Simulation summary

When the surface reaction CO2* → CO* + O* over Al-terminated RuAl(100) with a preadsorbed CO density of 11.2 per nm² (1.07 nm² cell) is calculated with harmonic transition-state theory on rev-vdW-DF2 (remark: this method missed its lab check on clean surfaces' barriers; an adsorbed state may be short-lived; the layer rearranges into a higher form than its reference, and a lower one may exist), the log₁₀ of the forward rate constant k_f (s⁻¹) at 200 °C is 1.2, the log₁₀ of the forward rate constant k_f (s⁻¹) at 300 °C is 2.8 and the log₁₀ of the forward rate constant k_f (s⁻¹) at 400 °C is 4.0.

When an Y substitutional on Ge (Y_Ge) in rutile GeO2 (charge 0, spin 1/2, about Cs symmetry, nucleus: Ge with 6 O at 1.83 to 1.96 Å, 1.96 Å from the atom with the most spin) is calculated with DD-PBE0 on HSE06 geometries, the ⁷³Ge quadrupolar coupling constant is 17.6 MHz and the Voronoi spin population of the atom is -0.008 electrons.

We ran HISS on O interstitial near the o-HfO2(100)/a-SiO2 interface (0.1 Å into the orthorhombic HfO2 from interface 1, bonded to 1 Hf + 1 O at charge +1, bonded to 1 Hf + 1 Si at charge -2) (remark: one site in one model; a metastable level in HSE06; the same calculation in HSE06 missed its lab check) and found that its CTL (0/-1) relative to the o-HfO2 VBM is 3.44 eV and its CTL (-1/-2) relative to the o-HfO2 VBM is 2.17 eV.

When an ordered monolayer of the carboxylic acid C12H22O2 (R-COOH → RCOO* + H*, R = undec-10-enyl, H* on a surface anion) on bare rutile SnO2(110) (4.66 molecules per nm², 2 per cell) is calculated with rev-vdW-DF2 (remark: not checked against measurements; sensitive to the slab's thickness; not every molecule is bonded to the surface; protons moved, so the layer isn't quite the equation's product), the energy of reaction per attached molecule starting from the unfunctionalised substrate and the gas (negative if downhill) is -2.59 eV and the areal reaction energy ΔE/A (uncoated surface and gas as reference, ΔE < 0 favorable) is -12.1 eV/nm².

We ran harmonic transition-state theory on rev-vdW-DF2 on Zr(CH3)2* dissociation to Zr(CH3)* and CH3* on the Si termination of ZrSi2(021) (c < a < b setting) (remark: this method missed its lab check on barriers; the barrier may be too low, as DFT didn't follow the whole path) and found that its log₁₀ of the forward rate constant k_f (s⁻¹) at 200 °C is 9.3, its log₁₀ of the forward rate constant k_f (s⁻¹) at 300 °C is 9.9, its log₁₀ of the forward rate constant k_f (s⁻¹) at 400 °C is 10.3 and its log10 of the reverse rate coefficient in s⁻¹ per surface site at 300 °C, for unit coverages of the reacting species is 3.9.

When one Hf adatom at the A step of Ag(111), the step with a square microfacet is calculated with RPBE (remark: the same calculation in r2SCAN+rVV10 missed its lab check on metal adatoms; the adatom is metastable, as it's lower once it enters or rearranges the surface), the adsorption energy at the step foot, relative to the free atom (negative = bound) is -3.449 eV.

We ran HSE06 on a Li substitutional on Al (Li_Al) in cubic ordered AlSb0.75As0.25 (#215) (an ordered alloy) and found that its spectral width of the emission at room temperature (e⁻ capture, initial q = -1) is 0.25 eV.

We ran r2SCAN ΔSCF on r2SCAN+rVV10 geometries on an F atom (bonded to Xe) of intact adsorbed XeF2 on bare, unpassivated (10-10) GaN (coverage 1.01 per nm²) (remark: not checked against measurements; at best metastable, as a reacted form is lower; less sure, as electrons probably drifted into a level that the hole pulls down) and found that its E_B(F 1s) − E_B(F 1s, F bonded to Xe in XeF2 gas) is -3.01 eV and its core-hole screening part of the F 1s CLS relative to F bonded to Xe in an isolated XeF2 molecule is -3.69 eV.

We ran HSE06 ΔSCF on r2SCAN+rVV10 geometries on a Co atom (in C12H10Co2O6; bonded to 4 C and Co, and to O of the surface) of reacted dicobalt hexacarbonyl tert-butylacetylene (rearranged) on clean (-111)-oriented monoclinic ZrO2 surface (coverage 0.75 per nm²) (remark: its lab check passed, but had no case like this; its calibration, in a metal, may not carry over; other products may be lower; less sure for a transition metal in a compound) and found that its BE(Co 2p3/2) relative to E_vac of the surface prior to adsorption (single-line experimental calibration) is 786.64 eV.

When gaseous LaCl3(PMe3) (name: trichloro(trimethylphosphine)lanthanum) is calculated with ωB97X-D3(BJ), the Hirshfeld charge on La is 0.72 e, the partial charge per Cl atom (Hirshfeld) is -0.35 e and the Hirshfeld fragment charge of PMe3 is 0.33 e.

We ran r2SCAN on cubic PtAl2 (#225) (fluorite-type structure, under a constant hydrostatic pressure of 4 GPa, in tension along [111], other stresses relaxed, stress and strain counted from the hydrostatic state) (remark: past the first instability in r2SCAN) and found that its d(Pt–Al) of the most stretched bond at tensile strain ε = 30% is 3.125 Å, its d(Pt–Al) of the most stretched bond at tensile strain ε = 32.5% is 3.202 Å, its d(Pt–Al) of the most stretched bond at tensile strain ε = 33.8% is 3.241 Å, its d(Pt–Al) of the most stretched bond at tensile strain ε = 35% is 3.279 Å, its d(Pt–Al) of the most stretched bond at tensile strain ε = 36.2% is 3.315 Å and its d(Pt–Al) of the most stretched bond at tensile strain ε = 37.5% is 3.343 Å.

When one impact of a neutral 35 eV Ar atom on reconstructed variant of F-bearing amorphous Al2O3 (incident along the normal, on a line that passes 1.32 Å from F 0.7 Å above the top and 1.45 Å from Al 0.5 Å below the top, slab at 0 K, depths below the host's highest atom, negative above it) is calculated with r2SCAN molecular dynamics (remark: one trajectory, not a mean; a learned potential made the glass), the rise in potential energy 32 fs into the simulation is 10.70 eV, the rise in potential energy 34.8 fs into the simulation is 11.10 eV, the rise in potential energy 58.1 fs into the simulation is 18.17 eV, the rise in potential energy 90.7 fs into the simulation is 22.18 eV, the rise in potential energy 131.7 fs into the simulation is 18.92 eV and the rise in potential energy 165.2 fs into the simulation is 14.65 eV.

We ran PBEsol ΔSCF on r2SCAN+rVV10 geometries on a C atom (in C5HF6O2, which has no bond to the surface; bonded to 3 F and C; one of 2 alike) of reacted hexafluoroacetylacetone (enol) (split into C5HF6O2 (with no bond to the surface) and H (on N)) on AlN(0001), with NH2 on three in four of the top Al atoms and NH3 on the rest (coverage 1.00 per nm²) (remark: not checked against measurements; the slab has an unscreened polarization field; other products may be lower) and found that its C 1s binding energy shift referenced to gas-phase 1,1,1,5,5,5-hexafluoro-2,4-pentanedione (C bonded to 3 F and C), mean over 2 such atoms is -3.04 eV.

When gas-phase HCl activation by Ru(PF3)4 through oxidative addition to yield RuHCl(PF3)4 is calculated with transition-state theory with Eckart tunneling on r2SCAN-D4//ωB97X-D3(BJ) (remark: the same calculation in ωB97M-V missed its lab check on rates; overstated, as the saddle lies below the reactants; may be far slower at low pressure), the common logarithm of the high-pressure limiting rate coefficient in cm³ molecule⁻¹ s⁻¹ at 100 °C is -9.4, the common logarithm of the high-pressure limiting rate coefficient in cm³ molecule⁻¹ s⁻¹ at 200 °C is -9.4, the common logarithm of the high-pressure limiting rate coefficient in cm³ molecule⁻¹ s⁻¹ at 300 °C is -9.4 and the common logarithm of the high-pressure limiting rate coefficient in cm³ molecule⁻¹ s⁻¹ at 400 °C is -9.6.

We ran HISS on interstitial Ru (Ru_i) in 4H-SiC (net spin 0 μB at charge +2 and 1 μB at charge +1) (remark: such values missed their lab check) and found that its spectral width of the emission at T = 0 K (e⁻ capture, initial q = +2) is 0.34 eV and its luminescence band width at 0 K for capture of a hole by the defect with charge +1 is 0.45 eV.

We ran ωB97M-V/C-PCM//B3LYP-D4 on aqueous HCl etching of the Hf–O bond of Hf(OH)3-OTi(OH)3 (cluster model of doped/mixed HfO2) (3 further explicit waters, etchant at 1 mol/L, its parts already together, a path on which the metal first binds the new group) (remark: this method missed its lab check; the change with temperature is unreliable; the metal has fewer neighbors than in many solids, so may react far more easily than its film; the metal may hold too few waters; ωB97M-V's barriers on metals are below measured ones; forms with a further bridge, which can be much lower, were left out) and found that its common logarithm of the transition-state theory (TST) rate per bond per second with 1 molar pre-associated etchant at 80 °C is 2.9.

We ran optB88-vdW//rev-vdW-DF2 on the reaction Ru(Me-amd)2(CO)2* → Ru(Me-amd)2(CO)* + CO* on Ru(10-15) precovered with 5.9 CH3 per nm² (1.69 nm² cell, Me-amd: N,N'-dimethylacetamidinate) (remark: the same calculation in rev-vdW-DF2 missed its lab check on clean surfaces' barriers; the saddle has no imaginary mode on a rigid slab; the layer rearranges into a higher form than its reference, and a lower one may exist; the search may have missed a lower arrangement of the layer) and found that its saddle-point energy with respect to the gaseous reactant is -1.64 eV and its transition-state energy relative to that on the clean surface, both referenced to the gas phase is 3.43 eV.

We ran rev-vdW-DF2 on HF adsorbed on Al-terminated Al3Ta(110) precovered with 17.2 F per nm² (1.4 nm² cell) (remark: the surface itself rearranges; the layer rearranges into a lower form than its reference; the layer has a lower arrangement that the search missed; may include a further rebuilding of the surface; the layer is metastable) and found that its nearest-neighbour F_ads–Al_surf distance is 1.98 Å and its F–H bond length in the adsorbate is 1.02 Å.

We ran HSE06 on r2SCAN geometries on an O atom (bonded to 2 In and 2 Ga; 3.93 Å from the defect) at interstitial H (charge -1; as a hydroxyl; nearest metals In at 2.5 Å, Ga at 2.7 Å, In at 2.8 Å, In at 2.8 Å and Ga at 2.9 Å) in In-Ga-O in the amorphous phase (In:Ga at. ratio 2:1) (remark: such values missed their lab check; a learned potential made the glass; it may ionize in a larger cell; metals trap two of the electrons, and in HSE06 such forms are almost never as stable as charge +1; includes a lasting rearrangement of the glass) and found that its nuclear quadrupole coupling constant C_Q of ¹⁷O is -2.26 MHz.

When the aqueous conversion of [TiO(C3H3O4)(H2O)3]⁺ (distorted octahedral, singlet, ligand bound by 2 carboxyl O, protonated at carboxyl O) to [Ti(C3H2O4)(OH)(H2O)3]⁺ (octahedral, singlet, ligand bound by 2 carboxyl O) (balanced by liquid water; ligand, in any protonation state: malonate) is calculated with r2SCAN-D4/SMD//B3LYP-D4 with no outer waters (remark: not checked against measurements), the standard Gibbs free energy change at 25 °C is -6.4 kJ/mol.

When an NbOI2-type monolayer of HfOBr2 (relaxed from a polar start) is calculated with PBEsol (remark: not checked against measurements; it has no polar well), the vacuum-aligned VBM (upper-side vacuum) is -6.628 eV and the conduction band edge with respect to the vacuum level above the slab is -4.499 eV.

We ran r2SCAN on r2SCAN+rVV10 geometries on an O vacancy at the 180° domain boundary on the (010) plane in polar Pca2₁ HfO2 (with the tetragonal pattern kept and the polar layers in register, at -1% biaxial strain across the polar axis, charge 0, defect at (0.25, 0.75, 0.25) of the non-polar parent's cell, 3-fold O site, one defect per 53 Å² of wall) (remark: not checked against measurements) and found that its energy of attraction between the defect and the domain wall (negative if they repel) is 0.068 eV and its magnitude of the energy change of the defect from one domain to the other is 0.000 eV.

We ran HSE06 on r2SCAN geometries on a 3C-SiC crystal (F-43m) with 1.5×10²¹ vanadium atoms per cubic centimeter incorporated on 3.12% of its silicon sites (periodic array of neutral dopants, at the undoped r2SCAN lattice, site symmetry -42m, no spin-orbit coupling) (remark: not checked against measurements; another form is close in energy, and other methods may prefer it) and found that its calculated mean position of the majority-spin V d level in the band gap with respect to the valence band top is 0.48 eV, its calculated bottom edge of the V d level (majority spin) in the gap relative to the VBM is 0.48 eV, its calculated top of the majority-spin V d impurity band in the band gap, measured from the valence band maximum is 0.48 eV, its occupation of the in-gap V d level in the majority-spin channel is 100 % and its V contribution to the V d level within the band gap, majority-spin channel is 70 %.

We ran r2SCAN + T-matrix and Boltzmann transport on interstitial B in ZnInGaO4 (R3m) (ordered model, charge +3, no free-carrier scattering, 1e20 defects/cm³) (remark: this method missed its lab check on dopants that give free carriers; the defect's scattering is probably a little low; the real, disordered material conducts heat much less well) and found that its κ_L (⊥ c, 300 K) is 15.9 W/mK and its lattice thermal conductivity along the c axis at room temperature is 11.0 W/mK.

When the band of the antisymmetric deformation of GeH3 bonded to Ge (4 modes per cell) at the reacting site after the step Ge2H6(g) → GeH3* + GeH3* (at two bonded surface atoms (bare Ge and bare Ge)) on Si(110) with adsorbed H covering the rest of the surface (1.3 nm² cell) is calculated with r2SCAN+rVV10 (remark: the product may have lower forms), the harmonic frequency ω of the band's lowest-frequency mode is 868 cm⁻¹ and the max. harmonic freq. in the band is 887 cm⁻¹.

We ran r2SCAN+rVV10 on a top Zn atom (originally bonded to 5 F) on (101)-oriented ZnF2 surface (1.32 nm² cell) and found that its Bader charge of the Zn atom is 1.52 e and its shortest bond length between the Zn atom and the surface is 1.92 Å.

We ran r2SCAN on a Ga atom (bonded to 5 O; 3.28 Å from the defect) at an O vacancy holding one H (charge -1; as H on metal; the missing O was bonded to 3 Ga; nearest metals Ga at 1.9 Å, Ga at 2.1 Å, Ga at 2.4 Å, Ga at 2.7 Å and Ga at 3.4 Å) in amorphous In-Ga oxide (In:Ga = 1:2) (remark: such values missed their lab check; a learned potential made the glass; it may ionize in a larger cell; metals trap two of the electrons, and in HSE06 such forms are almost never as stable as charge +1) and found that its ⁷¹Ga quadrupolar coupling constant C_Q is 21.3 MHz and its asymmetry parameter η of the electric field gradient tensor is 0.61.

When one Ag atom on free-standing pristine monolayer 1H-WSe2, at 4% biaxial tension is calculated with r2SCAN+rVV10 (remark: not checked against measurements), the barrier to cross the sheet from its landing position is 2.33 eV.

We ran RPBE on r2SCAN geometries on a Sc substitutional on Au (Sc_Au) in cubic AuAl2 (#225) (remark: not checked against measurements) and found that its defect formation energy of dissolved Sc, chemical potentials fixed by bulk Sc and bulk Au is 2.91 eV.

We ran LAK on r2SCAN geometries on an O atom (bonded to 3 In at 2.05 to 2.11 Å) in amorphous In2O3 (defect-free, quenched sample 5) (remark: such values missed their lab check; a learned potential made the glass) and found that its nuclear quadrupole coupling constant C_Q of ¹⁷O is 5.00 MHz.

We ran PBEsol on HSE06 geometries on a B–Ga defect pair (B_Ga–Ga_As) in GaAs (charge -1, spin 1/2, about Cs symmetry, nucleus: As with 4 Ga at 2.45 to 2.46 Å, 4.1 Å from the atom with the most spin, mean of 2 alike) (remark: the isotropic part lacks core polarization; in a test radical the isotropic part was over 25% off the all-electron value) and found that its ⁷⁵As isotropic hyperfine coupling constant a_iso is 13.5 MHz and its axial hyperfine interaction parameter b for ⁷⁵As (where A∥ = a + 2b) is 6.68 MHz.

We ran RPBE ΔSCF on r2SCAN+rVV10 geometries on a Zr atom (bonded to 4 N, and to Cu of the surface) of intact adsorbed Zr(NEtMe)4 on bare Cu(111) slab (coverage 0.67 per nm²) (remark: not checked against measurements; less sure for a transition metal in a compound) and found that its core-level Zr 3d5/2 binding-energy shift (relative to Zr bonded to 4 N in gaseous Zr(NEtMe)4, after adding the adsorbate-free surface's work function) is 0.04 eV.